[r2SCAN+rVV10] initially bare Ag(100), after adsorbing 0.8 O per nm², 1.33 nm² cell: mean Bader charge (added O bonded to 4 Ag) = -1.01 e, mean O-Ag bond length (added O bonded to 4 Ag) = 2.223 Å